Calculated properties

r²SCAN predicts that Hf2BiKO6 (space group Pmm2) (remark: doubtful) has a me* of 1.22 mₑ. GGA-PBEsol predicts that PbB2GeO6 (space group R-3) has a me* of 0.57 mₑ. GGA-PBEsol predicts that CsY2CAs (space group P4mm) (remark: doubtful) has a me* of 0.58 mₑ. GLLB-SC gives Hf2SnBaO6 (space group P4/mmm) (P = 10 GPa) a me* of 0.76 mₑ. GGA-PBEsol predicts that GeSiO4 (space group P63) has a me* of 0.55 mₑ. GGA-PBEsol predicts that PbSi3C4 (space group P-43m) has a me* of 0.55 mₑ. r²SCAN gives AlScLa2O6 (space group I4/m) ((001) plane strained biaxially by +3%) a me* of 0.76 mₑ. r²SCAN gives a sheet of GeSb2Se2Te2 (uniaxial ΔL/L0 = +1% along the in-plane direction orthogonal to a shortest lattice vector) a me* of 0.17 mₑ. LAK predicts that Ca5OTe4 (space group I4/mmm) has a me* of 0.50 mₑ. PBE+U predicts that Zr2SrBaO6 (space group I-42m) has a me* of 0.70 mₑ. GGA-PBE gives SnZrS2Se2 (space group P3m1) a me* of 0.45 mₑ. GGA-PBE predicts that a sheet of Sc2Se2Te (under an in-plane biaxial strain of +1.5%) has a me* of 0.61 mₑ. rev-vdW-DF2 predicts that Mo3WTe8 (space group Pmm2) (remark: doubtful) has a me* of 0.47 mₑ. r²SCAN predicts that La3Cs3Si2Br4 (space group Cc) (remark: doubtful) has a me* of 1.57 mₑ. GLLB-SC gives Zn3SSeTe (space group P3m1) ((0001) plane strained biaxially by +0.75%) a me* of 0.13 mₑ. GGA-PBEsol predicts that Sn3Ge2SiN8 (space group C2/m) has a me* of 0.15 mₑ. GLLB-SC gives Li2AsPS6 (space group Cm) a me* of 2.67 mₑ. WC gives ZrHfO4 (space group P-4m2) (ε = +3% along [001], all other strain components zero) a me* of 0.95 mₑ. GGA-PBE gives Ti3PbSr2O9 (space group P4/mmm) (P = 16 GPa) a me* of 0.58 mₑ. GGA-PBE predicts that Ba2SrHfTi2O9 (space group Cmmm) has a me* of 0.68 mₑ. r²SCAN gives W2Li2O7 (space group P-1) a me* of 3.56 mₑ. r²SCAN predicts that AlGa2BN4 (space group Pm) has a me* of 0.35 mₑ. r²SCAN gives Zn3Mg2O5 (space group Imm2) a me* of 0.28 mₑ. GGA-PBE predicts that K2In2IClBr2 (space group P4mm) has a me* of 0.61 mₑ. r²SCAN+D3(BJ) predicts that RbAu3O2 (space group P-3m1) has a me* of 1.21 mₑ. r²SCAN+D3(BJ) gives VAgO3 (space group Fd-3m) (at the lattice parameters of AgTaO3) a me* of 0.52 mₑ. GGA-PBE gives 2H-GaCuO2 (+3% biaxial strain in (0001), no Poisson relaxation) a me* of 0.44 mₑ. GGA-PBE predicts that GeSiS4 (space group I-4) (+3.6% uniaxial strain along [110]) has a me* of 1.31 mₑ. SCAN gives CsGeCl3 (space group Pm-3m) (at the lattice parameters of CsGeBr3) a me* of 0.25 mₑ. GGA-PBE gives CuLaPCl (space group R3m) a me* of 1.01 mₑ. GGA-PBEsol gives Zr2SrPbO6 (space group Fm-3m) a me* of 0.37 mₑ. GGA-PBE predicts that ZrHfSiO6 (space group P3m1) has a me* of 1.54 mₑ.